Calculated properties

* bare Cu(111) versus amorphous HfO2 with 6.7 OH per nm², initial uptake of HfCl4 after the inhibitor (dimethylamino)trimethylsilane (100 Pa; a layer with a one-molecule gap in each cell wherever it stays), precursor at 10 Pa: transition-state theory on r2SCAN+rVV10 (no better than guessing on published processes) (remark: this method missed its lab check on sticking probabilities; first steps on ideal surfaces, not a film's selectivity; one patch of a glass that a learned potential made; the limits are for a further step that takes 1 s or no time; this approach missed its lab check on selectivity; uptake on HfO2 may be too high) lower bound on the base-10 logarithm of the uptake rate on Cu(111) relative to HfO₂ at 150 °C -3.0, lower bound on the base-10 logarithm of the uptake rate on Cu(111) relative to HfO₂ at 250 °C -5.5, upper bound on log10 of the uptake-rate ratio, Cu(111) to HfO₂, at 150 °C 0.0, upper bound on log10 of the uptake-rate ratio, Cu(111) to HfO₂, at 250 °C 0.0